Computed values

(110) face of silicon with every top atom singly terminated by hydrogen and a subsequent HCl loading of 0.8 nm⁻², recoil ejection of SiCl from the surface, 1.25 nm² cell, 0 K, initial velocity along the outward normal given to the whole SiCl unit, which is anchored by 3 Si-Si bonds and whose Si sits 2.59 Å below the top atom / r2SCAN (remark: Bader's method divides the host's own bonds unreliably) / Bader charge of the kicked Si (before the kick) 0.57 e / mean Bader charge of the Si bonded to it (before the kick) 0.48 e